Calculated properties

## H–O bond cleavage in adsorbed OH on Ru(10-15), leaving H* and O*
harmonic transition-state theory on rev-vdW-DF2 results
remark: this method missed its lab check on barriers
log10 of the forward rate constant in s⁻¹ (200 °C): 5.5
log10 of the forward rate constant in s⁻¹ (300 °C): 6.8
log10 of the forward rate constant in s⁻¹ (400 °C): 7.7
log10 of the backward rate constant in s⁻¹ (300 °C, per site at unit coverages): 2.7